Calculated properties

Within PET-OMat-S (machine-learned potential), monoclinic Y3Te2S2 (C2/m, #12) is found to have a K0 of 50 GPa.
Within PET-OMAD-S (machine-learned potential), tetragonal BiMg4K2Rb2Sb3 (I4mm, #107) is found to have a K0 of 20 GPa.
Zr3RuZn2 (P4/mmm) was studied in DFT-r2SCAN, where its K0 equals 135 GPa.
Within DFT-HSE06, BaMg2AgIn (I4mm) is found to have a K0 of 34 GPa.
Within HISS, Pd9GaSn2 (P4/mmm) is found to have a K0 of 169 GPa.
cubic InCuAgMg (F-43m, #216) was studied in PET-OMat-S (machine-learned potential), where its K0 equals 76 GPa.
Within DFT-PBEsol, Mg2TaN3 (C2/m) is found to have a K0 of 194 GPa.
Within MACE-MPA-0 (machine-learned potential), trigonal Zr2C (P-3m1, #164) is found to have a K0 of 113 GPa.
rhombohedral AlSc2LaO6 (R3, #146) was studied in SevenNet-l3i5+D3(BJ) (machine-learned potential), where its K0 equals 166 GPa.
Within PET-OMat-S (machine-learned potential), orthorhombic Ga3Sr2 (Fdd2, #43) is found to have a K0 of 38 GPa.
Within r2SCAN+D3(BJ), La3ScI4Br4 (Cm) is found to have a K0 of 15 GPa.
Within PET-OMAD-S (machine-learned potential), rhombohedral Cu4Ag3 (R3, #146) is found to have a K0 of 135 GPa.
Within DFT-PBEsol, tetragonal Al5Rh4Ta (P4/mmm, #123) is found to have a K0 of 200 GPa.
SrCuGaN (P4/nmm) was studied in PET-OMat-S (machine-learned potential), where its K0 equals 76 GPa.
tetragonal PtNiTl4Br8 (I4/mmm, #139) was studied in SevenNet-l3i5 (machine-learned potential), where its K0 equals 12 GPa.
orthorhombic AlGa4PSb4 (Imm2, #44) was studied in DFT-PBEsol, where its K0 equals 57 GPa.